First-principles data

At the r²SCAN+rVV10 level, a single Mo adatom on Cu(100) with Ta in a quarter of its top layer (remark: this method missed its lab check on metal adatoms; a lower site may have been missed; the added element's arrangement is assumed; one such structure, met by chance) shows an E_ads relative to the isolated atom, incorporated or surface-restructured configuration of -5.742 eV.